Calculated properties

1. vitreous ZnSnO3, one H2 molecule, at the migration bottleneck of one glass model, centred 1.66 Å from the nearest atom before gas insertion, tightest contact 1.68 Å from guest H to host O: rev-vdW-DF2 on r²SCAN+rVV10 geometries (remark: not checked against measurements; a learned potential made the glass; for the intact gas, which may also react with the glass; the gas reacts beyond the saddle; the energy may include a settling of the glass; a lower path may be missing; a lower site may be missing) energy barrier for diffusion along the easiest path through the glass (highest point minus lowest-energy site) 1.40 eV
2. elementary step Al(C2H5)F* → Al(C2H5)* + F* on the RuAl(110) surface: non-spin-polarized r²SCAN+rVV10//rev-vdW-DF2 in VASP (remark: the same calculation in rev-vdW-DF2 missed its lab check; these minima needn't be the lowest) forward barrier height from the neighbouring reactant-side minimum to the transition state 0.341 eV, reverse barrier height measured from the first local minimum past the saddle point 0.032 eV
3. monoclinic ZrO2 (space group P2_1/c, no. 14), substitutional W impurity at the Zr site, charge -1, spin 3/2, about C1 symmetry, nucleus: O with 3 Zr at 2.09 to 2.16 Å, 2.76 Å from the atom with the most spin: r²SCAN on HSE06 geometries (remark: in a test radical the isotropic part was over 25% off the all-electron value) ¹⁷O isotropic hyperfine coupling constant -14.3 MHz, anisotropic part b of the ¹⁷O hyperfine interaction (A∥ = a_iso + 2b) -1.64 MHz
4. InP (space group F-43m), Fe on In's site at the P core of the 90° Shockley partial, Burgers vector 1/6⟨112⟩, line along ⟨110⟩, glide plane (111), core structure: glide set, with the double-period reconstruction, one defect per 16.7 Å of line: HSE06 on r²SCAN geometries (remark: the same calculation in r2SCAN missed its lab check in Si) defect–dislocation binding energy for q = 0, positive for attraction 0.21 eV
5. anatase TiO2 (I41/amd) doped with W on 3.12% of the Ti sites (9.1×10²⁰ cm⁻³), without spin-orbit coupling, periodic arrangement of neutral dopant atoms, undoped bulk r2SCAN cell dimensions: TASK on r²SCAN geometries (remark: not checked against measurements) relative band velocity at E_F (doped/undoped, with the dopant-array band-folding correction) 0.99, unfolded-band spectral weight at k_F 95 %, W character of the band at the Fermi surface 8.3 %, projection of the pristine host band onto the atom the dopant replaces, at the Fermi surface 3.0 %
6. vapor-phase ligand metathesis of SiH2ClCH3 with Al(CH3)3 giving SiH2(CH3)2 and Al(CH3)2Cl: CCSD(T)//ωB97X-D3(BJ) (remark: not checked against measurements) molar reaction enthalpy Δ_rH at T = 298 K -75.3 kJ mol⁻¹
7. α-cristobalite SiO2(101) with 4.9 single silanols per nm², C atom (in a molecule with no bond to the surface; bonded to 3 C and Ir) of intact adsorbed (1,3-cyclohexadiene)(methylcyclopentadienyl)iridium, coverage 0.61 per nm²: r²SCAN ΔSCF on r²SCAN+rVV10 geometries (remark: not checked against measurements) core-level C 1s binding-energy shift (relative to C bonded to 3 C and Ir in gaseous Ir(MeCp)(chd)) -0.07 eV, initial-state part of the C 1s shift (relative to C bonded to 3 C and Ir in gaseous Ir(MeCp)(chd)) 0.50 eV, final-state (screening) part of the C 1s shift (relative to C bonded to 3 C and Ir in gaseous Ir(MeCp)(chd)) -0.57 eV
8. an adatom of Zn on free-standing monolayer 2H-WSe2: HSE06 (remark: such sites, shapes and spins missed their lab check) elevation of the zinc atom above the sheet's outer plane of atoms with charge 0 3.52 Å, Bader (QTAIM) charge of the Zn atom, q = 0 0.03 e
9. Sb_2 adsorbed on 4H-SiC(0001) precovered with 1 ML of H (one atop each topmost Si), lowest-lying isomer found, unreacted with the support: HSE06+D3(BJ)//r²SCAN+rVV10 (remark: the same calculation in r2SCAN+rVV10 missed its lab check; rests on an intact structure that is metastable against reacting with the surface) −E_form per atom of the adsorbed cluster, relative to isolated adatoms (positive = stable) 1.34 eV, adatom detachment energy (one atom, final state an isolated adatom) 2.68 eV
10. (Ca, Hf)-codoped w-AlN with Ca on 16.7% and Hf on 16.7% of cation sites, ε = -2% (biaxial), (0001) film, Al32Ca8Hf8N48 SQS supercell, collective wurtzite-to-wurtzite inversion via the layered-hexagonal geometry: r²SCAN (remark: the same calculation in r2SCAN+rVV10 missed its lab check; real films switch at far lower fields) ideal coercive field from the steepest point of the switching energy profile, forward 37.5 MV/cm, intrinsic coercive field from the maximum slope of the switching path, backward 37.7 MV/cm
11. Ir(CH2CHCH2)(CH2CCH2) on the Si-terminated IrSi(011) surface (axes b < a < c) with a precoverage of 15.3 Si per nm², periodic surface cell of 1.57 square nanometres: optB88-vdW//rev-vdW-DF2 (remark: the same calculation in rev-vdW-DF2 missed its lab check on clean surfaces; the surface itself rearranges; the layer is metastable) E_f [reference phases: Ir(s), CH4(g), H2(g)] 4.12 eV
12. Al(N(CH3)2)2(iPr-amd) adsorbed on Al/Cu-terminated η2-CuAl(001) (axes b < c < a), iPr-amd: N,N'-diisopropylacetamidinate: detailed balance with unit sticking on optB88-vdW//rev-vdW-DF2 (remark: the same calculation in rev-vdW-DF2 missed its lab check on binding energies) log10 of the rate constant for desorption in s⁻¹ at 200 °C -6.1, log10 of the rate constant for desorption in s⁻¹ at 300 °C -1.2, log10 of the rate constant for desorption in s⁻¹ at 400 °C 2.2
13. V_O–H complex near the m-HfO2(001)/a-SiO2 interface, d = 0.5 Å from interface 2 into m-HfO2: HISS (remark: one site in one model; a metastable level in HSE06; the passivant doesn't stay bonded at the defect; includes a wider rearrangement of the stack; its depth differs with its charge; the same calculation in HSE06 missed its lab check) CTL (+3/+2) relative to the m-HfO2 VBM 3.73 eV, CTL (+2/+1) relative to the m-HfO2 VBM 2.58 eV
14. reactant complex of the gas-phase protolysis Rh(acac)(cod) + H2O2 → Rh(OOH)(cod) + Hacac, singlet; Hacac: acetylacetone (enol), acac: acetylacetonate, cod: 1,5-cyclooctadiene: PW6B95-D3(BJ)//ωB97X-D3(BJ) (remark: not checked against measurements) relative enthalpy at 298 K (vs. separated reactants) -29.2 kJ mol⁻¹
15. MoSi2 (space group I4/mmm), F trapped at a vacancy of Mo, F next to 1 Si, including the vacancy's formation, F taken from HF with release of H2, removed Mo referred to the pure element: RPBE on rescaled r²SCAN geometries (remark: not checked against measurements; vacancy energies converge slowly with the cell's size in this crystal) E_sol (no ZPE) 4.96 eV, ΔE_sol (with r2SCAN ZPE correction) 4.91 eV
16. VAl3 (space group I4/mmm, no. 139), D0₂₂, shear (010)/[100], all other stress components relaxed: r²SCAN (remark: not checked against measurements) engineering shear strain at peak shear stress 24.5 %
17. amorphous oxide of In and Zn in the atomic ratio 1:1, O atom (bonded to 1 In and 3 Zn at 1.95 to 2.14 Å), pristine structure from quench run 7: r²SCAN with semicore states (remark: such values missed their lab check; a learned potential made the glass) NQCC C_Q for ¹⁷O -2.99 MHz
18. Rh(111) with a terrace Br density of 4.0 per nm², etch step *RhBr2 + *Br → RhBr3(g) (the Rh is an adatom, and takes Br from the terrace), in-plane supercell area: 0.99 nm2: rev-vdW-DF2//r²SCAN+rVV10 (remark: not checked against measurements; its electronic state is in doubt; r2SCAN+rVV10's magnetism here may be an artefact; the open-shell product is less sure) energy of the desorbed gaseous product relative to its adsorbed state 5.04 eV
19. wurtzite GaN (space group P6_3mc, no. 186), complex of a substitutional Mn impurity at the Ga site and a substitutional B impurity at the Ga site, charge state +2, Cs symmetry: PBEsol at r²SCAN's lattice mean B–N distance (defect B to 3 N neighbours) 1.534 Å
20. amorphous oxide of Ga and Zn in the atomic ratio 1:1, O atom (bonded to 1 Ga and 3 Zn; 3.63 Å from the defect) at interstitial H (charge +1; as a hydroxyl; nearest metals Ga at 2.3 Å, Ga at 2.3 Å, Zn at 2.4 Å, Ga at 2.7 Å and Zn at 3.0 Å): r²SCAN (remark: not checked against measurements; a learned potential made the glass; includes a lasting rearrangement of the glass; without the cell's charged background, about 0.2 eV higher per unit of positive charge; with the core hole its sign may differ) initial-state oxygen 1s core-electron binding energy minus its mean value in the film without defects 0.38 eV, initial-state O 1s core-level binding energy shift relative to the same atom in the defect-free structure 0.13 eV
21. Pt interstitial in a-Ru46W28N26, initially placed in the largest voids and relaxed, averaged over sites: PBEsol on r²SCAN geometries (remark: the same calculation in r2SCAN missed its lab check; a learned potential made the glass; single hops understate the barrier to diffusion) activation energy of the lowest-barrier elementary jump 1.13 eV
22. amorphous In-Ga oxide (In:Ga = 1:1), O atom (bonded to 1 In and 2 Ga; 2.87 Å from the defect) at an O vacancy holding one H (charge -1; as H on metal; the missing O was bonded to 2 In and 1 Ga; nearest metals Ga at 1.9 Å, In at 2.3 Å, In at 2.5 Å, In at 3.6 Å and Ga at 3.7 Å): r²SCAN (remark: such values missed their lab check; a learned potential made the glass; it may ionize in a larger cell; metals trap two of the electrons, and in HSE06 such forms are almost never as stable as charge +1) NQCC C_Q for ¹⁷O 6.01 MHz, EFG asymmetry parameter η 0.24
23. silicon dangling bond with three oxygen back bonds near the interface between SiO2 and the polar surfaces of 4H-SiC, 4.6 Å into the amorphous SiO2 from interface 1, the Si face, (0001), of 4H-SiC against SiO2, total charge 0, reaction: Si-H + H2S → Si-SH + H2: HISS (remark: one path at one site in one model; an end point may not be fully relaxed; the path dips below its end; the products have a lower arrangement; not checked against measurements) reverse barrier 2.41 eV, ΔE_rxn -0.16 eV
24. Sc-substituted wurtzite Zn0.67Mg0.33O (cation-site fraction 4.17%) with compensating cation vacancies (cation-site fraction 2.08%), stress-free, one Zn29Mg16Sc2O48 SQS, most favourable unconstrained ferroelectric reversal path identified in a cell of 48 f.u.: GGA-PBEsol (remark: not checked against measurements) ΔE_sw (switching barrier) 28.5 meV per formula unit
25. amorphous Ga-Zn oxide (Ga:Zn = 5:1), O atom (neighbours Ga at 1.81 Å (which has 4 O), Ga at 1.93 Å (5 O), Zn at 1.97 Å (4 O); 2.85 Å from the defect) at an O vacancy (charge +2; the missing O was bonded to 2 Ga and 1 Zn; nearest metals Ga at 1.6 Å, Ga at 2.4 Å, Zn at 2.8 Å, Ga at 3.4 Å and Ga at 3.6 Å), 1 eV broadening, energy scale calibrated to ZnO's measured peak: r²SCAN with a full core hole (remark: not checked against measurements; a learned potential made the glass) oxygen K-edge photoabsorption cross section at peak 1 of 3 1.42 Mb, X-ray absorption cross-section σ at the 2nd of 3 O K-edge peaks 0.49 Mb, peak absorption cross section σ_peak at the oxygen K edge (3rd peak out of 3) 0.50 Mb
26. ordered Ga0.25Al0.75P (space group P-43m, no. 215), F interstitial defect, alloy with an ordered atomic arrangement: DD-RSH-CAM (remark: a lower state may be missing; this method missed its lab check) transition level ε(+/-) measured from the VBM 0.65 eV, transition level ε(+/-) measured down from the CBM 1.81 eV
27. Si–H bond breaking in the silicon cluster model Si(SiH3)F2–H by the HF2⁻ anion and NH4⁺ cation in aqueous solution, 1 M pre-complexed etchant, +3 explicit H2O, associative route: PBE0-D3(BJ)/SMD//B3LYP-D4 (remark: this method missed its lab check; the change with temperature is unreliable) log10 of the Eyring rate constant per bond (s⁻¹) at 80 °C and 1 M preassociated etchant 5.9
28. monoclinic (P21/c) HfO2 with Ca on 6.25% of the cation sites and W on 6.25% of the cation sites, stress-free, one quasi-random Hf28Ca2W2O64 cell: HSE06 (remark: not checked against measurements) shortest pseudocubic lattice parameter 5.135 Å, pseudocubic lattice parameter b_pc, with a_pc ≤ b_pc ≤ c_pc 5.178 Å, largest pseudocubic lattice parameter 5.309 Å
29. a free-standing (100) film of 7 cation layers cut from rock salt (Fm-3m) MgO, 3×3 cell, bare, doped with 1 Zn for Mg per 79 Å² cell, dopants in the second cation layer: one-shot HSE06 on r²SCAN+rVV10 orbitals and geometries (remark: not checked against measurements; the k-mesh can miss a band edge) E_vac − E_VBM at the surface closest to the dopants 6.27 eV, energy from the valence band maximum to the vacuum level at the far face 6.26 eV, dopant-side electron affinity 1.18 eV, electron affinity E_ea of the film face away from the dopants 1.17 eV, computed bandgap energy (counting any surface states) 5.09 eV
30. Bi at the Σ5 (210)[001] symmetric tilt grain boundary in bcc Mo, one solute atom per 0.89 nm²: GGA-PBEsol (remark: the same calculation in r2SCAN missed its lab check) min E_seg vs. substitutional solute in bulk Mo (E_seg < 0: segregation favored) -1.42 eV
31. ordered Hf0.5Zr0.5O2 (space group Pc, no. 7), complex of a substitutional W impurity at the Hf site and a substitutional N impurity at the O site, polar orthorhombic phase, Hf and Zr in alternate (001) planes, charge 0, spin 1/2, on the O site with 2 Hf and 1 Zr at a mean 2.11 Å, about C1 symmetry, nucleus: Hf with 7 O at 2.02 to 2.31 Å, 3.77 Å from the atom with the most spin: HSE06 (remark: hardly checked against measurements for such a metal; the isotropic part lacks core polarization) A_iso(¹⁷⁷Hf) 3.22 MHz, ¹⁷⁷Hf anisotropic hyperfine parameter b (A∥ = a + 2b) 0.69 MHz
32. rutile GeO2, substitutional Gd impurity at the Ge site: r²SCAN with HSE06 band edges + a polaron self-interaction correction (remark: the host's gap may be too narrow; this method missed its lab check; 4f levels left out) transition level ε(0/-) measured from the VBM 0.84 eV, transition level ε(0/-) measured down from the CBM 2.92 eV